Computed values

* Ge dangling bond (backed by two Si and one Ge) with added SH near the interface of SiO2 on relaxed Si0.5Ge0.5(001), 0.9 Å into the Si0.5Ge0.5 from interface 1: DFT-HSE06 (remark: one site in one model; the site was built around H, so may be tight; a lower structure may be missing; not checked against measurements) passivation reaction energy (negative if exothermic) exchanging atoms with orthorhombic S8 and H2 molecules (Fermi level at mid-gap of Si0.5Ge0.5) -0.93 eV, passivation reaction energy (negative if exothermic) from H2S, releasing 1/2 H2 (Fermi level at mid-gap of Si0.5Ge0.5) -0.51 eV